| crystal | functional | valence-band edge of the film above that of the substrate [eV] | conduction-band edge of the film above that of the substrate [eV] |
|---|---|---|---|
| P-3m1 Ba3MgNb2O9(01-11) on Fd-3m Ge(100) | r2SCAN+rVV10 with HSE06 band edges | -3.84 | -0.254 |